Computed values

RPBE-D3//r²SCAN+rVV10 predicts that Al(OiPr)3 adsorbed on α-cristobalite SiO2(101) with 4.9 single silanols per nm² (non-dissociative adsorption, θ = 0.61 nm⁻²) (remark: the same calculation in r2SCAN+rVV10 missed its lab check; counts from the monomer, though the vapour can be largely dimers) has an adsorption energy E_ads (negative = exothermic) of -1.80 eV.